amorphous In-Ga-Zn oxide (In:Ga:Zn = 5:1:6), Zn atom (bonded to 4 O; 3.75 Å from the defect) at an O vacancy holding two H (charge +2; as one H on metal and a hydroxyl; the missing O was bonded to 2 In and 1 Ga; nearest metals Ga at 1.8 Å, In at 2.3 Å, In at 2.4 Å, Zn at 3.4 Å and Zn at 3.7 Å) by r2SCAN (remark: not checked against measurements; a learned potential made the glass; without the cell's charged background, about 0.2 eV higher per unit of positive charge; with the core hole its sign may differ) -> initial-state Zn 1s binding-energy shift (relative to its element's mean in the defect-free film) -0.26 eV, initial-state Zn 1s binding-energy shift (relative to the same atom without the defect) -0.04 eV
amorphous Ga-Zn oxide (Ga:Zn = 5:1), O atom (bonded to 3 Ga; 2.67 Å from the defect) at an O vacancy holding one H (charge -1; as H on metal; the missing O was bonded to 2 Ga and 1 Zn; nearest metals Ga at 1.4 Å, Ga at 1.8 Å, Zn at 2.8 Å, Ga at 3.2 Å and Ga at 3.3 Å) by LAK on r2SCAN geometries (remark: such values missed their lab check; a learned potential made the glass; metals trap two of the electrons) -> quadrupole coupling C_Q of ¹⁷O 5.38 MHz
tungsten on the gallium site near the interface of a-Al2O3 on a-InGaZnO4, layer: amorphous InGaZnO4, distance from interface 2: 0.6 Å, bonded atoms: 5 O by HISS (remark: one site in one model; one charge is only metastable; the glass itself may hold the carrier; not converged with the cell's size) -> transition level above valence band of amorphous InGaZnO4 (+1/0) 3.70 eV
diamond-cubic germanium (Fd-3m), complex of substitutional aluminum and substitutional aluminum (Al_Ge–Al_Ge), spin state with total moment 1 μB for defect charge -1 and 0 μB for defect charge -2 by DD-r2SCAN (remark: the pair isn't bound at some charges; the carrier changes its orbital on the way; from an extrapolated curve; such barriers missed their lab check, and real ones can be far lower) -> Marcus capture barrier (electron capture at charge -1) 0.14 eV, Marcus capture barrier (hole capture at charge -2) 0.06 eV
Si(100)-(2×1), with one OH and one H on each dimer, and every OH on the same side of the row, surface Si atom (bonded to O and 2 Si, and to Br of the adsorbate; 1.5 Å below the adsorbate-free surface's top heavy atom) beside reacted Br2 (split into 2 × Br (on Si)), coverage 0.85 per nm² by r2SCAN on r2SCAN+rVV10 geometries (remark: the surface is metastable, as it has a lower form; other products may be lower) -> Bader charge of Si (ground state) 1.22 e, Bader charge of Si (with the core hole, counting its charge) 0.38 e
gaseous SiFBr2I, name: dibromofluoroiodosilane by binary-encounter-Bethe (BEB) theory on G0W0 levels//ωB97X-D3(BJ) (remark: not checked against measurements) -> total electron-impact ionization cross section at 12 eV 0.713 Å², total electron-impact ionization cross section at 15 eV 3.36 Å², total electron-impact ionization cross section at 20 eV 7.46 Å², total electron-impact ionization cross section at 30 eV 12.7 Å², total electron-impact ionization cross section at 50 eV 16.3 Å², total electron-impact ionization cross section at 70 eV 16.7 Å²
AlCl2 adsorbed on Al/Cu-terminated θ-CuAl2(101) by RPBE//rev-vdW-DF2 (remark: the same calculation in rev-vdW-DF2 missed its lab check) -> formation energy (against Al(s), HCl(g) and H2(g)) -2.43 eV
low quartz (silicon dioxide), complex of a gallium dopant on a silicon site and lithium at an interstitial site (Ga_Si–Li_i), most stable geometry for each charge state by HSE06 (remark: the supercell may bias an open shell's anisotropy; not checked against measurements) -> transition level above the valence band top at a hydrostatic volume change of -1.5% (+1/0) 0.369 eV, transition level above the valence band top at a hydrostatic volume change of +1.5% (+1/0) 0.348 eV, transition level above the valence band top at -2% biaxial strain in the (001) plane (+1/0) 0.404 eV, transition level above the valence band top at +2% biaxial strain in the (001) plane (+1/0) 0.316 eV, transition level above the valence band top at -1% strain under uniaxial stress along [100] in the most favourable orientation (+1/0) 0.364 eV, transition level above the valence band top at +1% strain under uniaxial stress along [100] in the most favourable orientation (+1/0) 0.341 eV